1. low-density a-InGaZnO4 model with ρ = 5.24 g·cm⁻³, Zn atom (with a share of the trapped electrons; neighbours O at 1.92 and 1.94 Å; nearest metal Ga at 2.55 Å; 1.4 Å from the defect) at an O vacancy (charge 0; the missing O was bonded to 1 Ga and 2 Zn; nearest metals Zn at 1.4 Å, Zn at 1.6 Å, Ga at 1.6 Å, Zn at 3.5 Å and Ga at 3.6 Å): LAK ΔSCF on r2SCAN geometries (remark: not checked against measurements; a learned potential made the glass) core-level Zn 2p binding-energy shift (relative to its element's mean in the defect-free film) 0.43 eV